First-principles data

SiHI$_2$* → SiI$_2$* + H* on Ru/Si-terminated CsCl-type RuSi(110) with 14.4 F/nm² preadsorbed (surface cell area 0.97 nm²) was studied in RPBE//rev-vdW-DF2 (remark: the layer has a lower arrangement that the search missed; the surface itself rearranges; the layer rearranges into a lower form than its reference; the search may have missed a lower arrangement of the layer; may include a further rebuilding of the surface; the layer is metastable; only an estimate, as no saddle converged), where its energy of the transition state less that on the clean surface, both relative to the gas equals 2.64 eV.

the reaction Ni(EtCp)2* → Ni(EtCp)* + (EtCp)* on Al/Ni-terminated NiAl(110) precovered with 1.8 CH3CH(CH2)CH3 per nm² (1.64 nm² cell) was studied in RPBE//rev-vdW-DF2 (remark: DFT didn't follow the whole path; it binds differently on the clean surface; the clean surface's value is doubtful), where its energy of the transition state less that on the clean surface, both relative to the gas equals 0.30 eV.

the reaction Cu(P(CH3)3)(acac)* → Cu(P(CH3)3)* + acac* on Al-terminated θ-CuAl2(001) precovered with 10.9 Al per nm² (1.83 nm² cell, acac: acetylacetonate) was studied in r2SCAN+rVV10//rev-vdW-DF2 (remark: the same calculation in rev-vdW-DF2 missed its lab check on clean surfaces' barriers; the saddle has no imaginary mode on a rigid slab; an earlier saddle may be higher; it binds differently on the clean surface; the clean surface's cell may differ in width; the clean surface's value is doubtful), where its energy of the transition state less that on the clean surface, both relative to the gas equals 0.40 eV.

Within rev-vdW-DF2, the reaction Ru(C6H6)(chd)* → Ru(cyclo[CCHCHCHCHCH])(chd)* + H* on Al-terminated RuAl(100) precovered with 22.3 Ru per nm² (1.61 nm² cell, chd: 1,3-cyclohexadiene) (remark: this method missed its lab check on clean surfaces' barriers; the barrier may be far too high, as the path may not begin at the reactant's lowest pose; the program warned about an electronic state; the search may have missed a lower arrangement of the layer; a lower path, on which other bonds change too, may exist; the barrier may be too low, as DFT didn't follow the whole path; it binds differently on the clean surface) is found to have an energy of the transition state less that on the clean surface, both relative to the gas of -5.35 eV.

Within RPBE//rev-vdW-DF2, cleavage of TiI4* into TiI3* + I* on a C54-type TiSi2(111) slab terminated by Si and pre-covered by 5.9 I per nm² (simulation cell of 1.36 nm² in the surface plane) (remark: the layer has a lower arrangement that the search missed; the surface itself rearranges; only an estimate, as no saddle converged; it binds differently on the clean surface; the clean surface's value is doubtful) is found to have an energy of the transition state less that on the clean surface, both relative to the gas of 4.64 eV.

Co(CO)$_4$* ⟶ Co(CO)$_3$* + CO* on Co/Si-terminated CoSi(100) with an H areal density of 12.8 atoms per nm² (surface cell area 1.17 nm²) was studied in r2SCAN+rVV10//rev-vdW-DF2 (remark: the same calculation in rev-vdW-DF2 missed its lab check on clean surfaces' barriers; the slab's lower magnetic state isn't used; the clean surface's value is doubtful; further bonds break past the saddle), where its energy of the transition state less that on the clean surface, both relative to the gas equals 1.93 eV.

Within r2SCAN+rVV10//rev-vdW-DF2, the reaction CH3CH2OH* → CH2CH2OH* + H* on Ir(111) precovered with 2.5 Me-amd per nm² (1.61 nm² cell, Me-amd: N,N'-dimethylacetamidinate) (remark: the same calculation in rev-vdW-DF2 missed its lab check on clean surfaces' barriers; it binds differently on the clean surface; the clean surface's cell may differ in width) is found to have an energy of the transition state less that on the clean surface, both relative to the gas of 0.51 eV.

BH$_3$* dissociation to BH$_2$* + H* on O/Mo(110) with 10.7 O atoms/nm² (surface cell area 1.12 nm²) was studied in optB88-vdW//rev-vdW-DF2 (remark: the same calculation in rev-vdW-DF2 missed its lab check on clean surfaces' barriers; the layer has a lower arrangement that the search missed; the layer rearranges into a higher form than its reference, and a lower one may exist), where its energy of the transition state less that on the clean surface, both relative to the gas equals 0.57 eV.

Within RPBE//rev-vdW-DF2, the decomposition of adsorbed HI to H and I adatoms on Si-terminated tetragonal-phase WSi$_2$(112) already carrying 4.8 Cl adatoms per square nanometer (surface cell area 1.24 nm²) is found to have an energy of the transition state less that on the clean surface, both relative to the gas of 0.90 eV.

the reaction Ru(CH3C(CH)CHC(CH2)CH3)* → Ru* + CH3C(CH)CHC(CH2)CH3* on Ru(10-15) precovered with 13.3 O per nm² (surface cell area 1.35 nm²) was studied in optB88-vdW//rev-vdW-DF2 (remark: the same calculation in rev-vdW-DF2 missed its lab check on clean surfaces' barriers; the layer rearranges into a higher form than its reference, and a lower one may exist; the search may have missed a lower arrangement of the layer; the clean surface was searched harder than the layer; it binds differently on the clean surface), where its energy of the transition state less that on the clean surface, both relative to the gas equals 6.14 eV.

H transfer to the surface (Ni(CH$_2$CHCH$_2$)$_2$* → Ni(CH$_2$CHCH$_2$)(CH$_2$CHCH)* + H*) on the Si-terminated NiSi$_2$(111) slab with a preadsorbed Cl layer of 7.8 atoms nm⁻² (surface cell area 1.15 nm²) was studied in RPBE//rev-vdW-DF2 (remark: the surface itself rearranges; the layer rearranges into a higher form than its reference, and a lower one may exist; it binds differently on the clean surface), where its energy of the transition state less that on the clean surface, both relative to the gas equals 3.49 eV.

the reaction SiH2Cl2* → SiHCl2* + H* on Si-terminated CoSi2(111) precovered with 3.4 (EtCp) per nm² (1.49 nm² cell) was studied in r2SCAN+rVV10//rev-vdW-DF2 (remark: the same calculation in rev-vdW-DF2 missed its lab check on clean surfaces' barriers; the layer has a lower arrangement that the search missed; the barrier may be too high, as the path starts above the reactants' lowest state; DFT didn't follow the whole path; the clean surface's cell may differ in width; the clean surface's value is doubtful), where its energy of the transition state less that on the clean surface, both relative to the gas equals 0.77 eV.

the reaction Rh(acac)(cod)* → Rh(cyclo[CH2CH2CHCHCH2CHCHCH])(acac)* + H* on Rh(111) precovered with 5.1 O per nm² (1.57 nm² cell, acac: acetylacetonate, cod: 1,5-cyclooctadiene) was studied in RPBE//rev-vdW-DF2, where its energy of the transition state less that on the clean surface, both relative to the gas equals 1.38 eV.

Within rev-vdW-DF2, the surface step TiCl$_4$* + H* → TiCl$_3$* + HCl* on the Al-terminated Al$_3$Ti(110) surface carrying 17.1 preadsorbed H per nm² (surface cell area 1.4 nm²) (remark: this method missed its lab check on clean surfaces' barriers; the barrier may be far too high, as the path may not begin at the reactant's lowest pose; the surface itself rearranges; the layer rearranges into a higher form than its reference, and a lower one may exist; the search may have missed a lower arrangement of the layer; it binds differently on the clean surface) is found to have an energy of the transition state less that on the clean surface, both relative to the gas of 1.68 eV.

the reaction H2* → 2 H* on Al-terminated γ-TiAl(110) precovered with 11.0 Cl per nm² (surface cell area 1.37 nm²) was studied in rev-vdW-DF2 (remark: this method missed its lab check on clean surfaces' barriers; the layer has a lower arrangement that the search missed; the barrier may be too high, as the path starts above the reactants' lowest state; the surface itself rearranges; counts from the reactant's rearranged layer; the top may be too high, as its layer is in a higher form than the reactant's; may include a further rebuilding of the surface; the layer is metastable; the saddle is mainly another motion than the bond's breaking; it binds differently on the clean surface), where its energy of the transition state less that on the clean surface, both relative to the gas equals 0.70 eV.

Within optB88-vdW//rev-vdW-DF2, the reaction (Cp)* → cyclo[CCHCHCHCH]* + H* on Si-terminated MnP-type RhSi(011) (axes b < a < c) precovered with 12.6 Si per nm² (surface cell area 1.58 nm²) (remark: the same calculation in rev-vdW-DF2 missed its lab check on clean surfaces' barriers; the barrier may be too high, as the path starts above the reactants' lowest state; the surface itself rearranges; the search may have missed a lower arrangement of the layer; the clean surface was searched harder than the layer) is found to have an energy of the transition state less that on the clean surface, both relative to the gas of 0.08 eV.

the reaction Sc(MeCp)3* → Sc(cyclo[C(CH2)CHCHCHCH])(MeCp)2* + H* on Al/Sc-terminated Al3Sc(111) precovered with 6.9 CH3 per nm² (surface cell area 2.03 nm²) was studied in rev-vdW-DF2 (remark: this method missed its lab check on clean surfaces' barriers; the surface itself rearranges; the layer rearranges into a higher form than its reference, and a lower one may exist; it binds differently on the clean surface), where its energy of the transition state less that on the clean surface, both relative to the gas equals 1.22 eV.

Within RPBE//rev-vdW-DF2, Cl transfer to the surface (MoOCl$_4$* → MoOCl$_3$* + Cl*) on the Si-terminated Mo$_3$Si(110) slab with a preadsorbed O layer of 14.8 atoms nm⁻² (surface cell area 1.35 nm²) (remark: the layer has a lower arrangement that the search missed; the surface itself rearranges; the layer rearranges into a higher form than its reference, and a lower one may exist; it binds differently on the clean surface) is found to have an energy of the transition state less that on the clean surface, both relative to the gas of 3.53 eV.

SiH$_4$(ads) → SiH$_3$(ads) + H(ads) on Si-terminated TaSi$_2$(10$\bar{1}$2), CH$_3$O-precovered at 7.9 nm⁻² (surface cell area 1.53 nm²) was studied in r2SCAN+rVV10//rev-vdW-DF2 (remark: the same calculation in rev-vdW-DF2 missed its lab check on clean surfaces' barriers; the layer has a lower arrangement that the search missed; the surface itself rearranges; counts from the reactant's rearranged layer; the top may be too high, as its layer is in a higher form than the reactant's; the search may have missed a lower arrangement of the layer; may include a further rebuilding of the surface; it binds differently on the clean surface), where its energy of the transition state less that on the clean surface, both relative to the gas equals 0.76 eV.

Within optB88-vdW//rev-vdW-DF2, the reaction Si2H6* → 2 SiH3* on Si-terminated tetragonal MoSi2(112) precovered with 1.8 C6H6 per nm² (surface cell area 1.65 nm²) (remark: the same calculation in rev-vdW-DF2 missed its lab check on clean surfaces' barriers; the clean surface's cell may differ in width) is found to have an energy of the transition state less that on the clean surface, both relative to the gas of 0.23 eV.

Within rev-vdW-DF2, H transfer to the surface (Si$_3$H$_8$* → SiH$_3$SiHSiH$_3$* + H*) on the Si-terminated NbSi$_2$(10$\bar{1}$2) slab with a preadsorbed F layer of 16.3 atoms nm⁻² (surface cell area 1.53 nm²) (remark: this method missed its lab check on clean surfaces' barriers; the layer has a lower arrangement that the search missed; the surface itself rearranges; counts from the reactant's rearranged layer; may include a further rebuilding of the surface; it binds differently on the clean surface) is found to have an energy of the transition state less that on the clean surface, both relative to the gas of 1.91 eV.